DFT results

tetragonal Ag1 Cu1 I2 (space group P-4m2) by GFN1-xTB (tight binding) (remark: doubtful: the cell and its end members may not have kept one structure) => formation energy referenced to the F-43m phases of CuI and AgI -8.269 meV/atom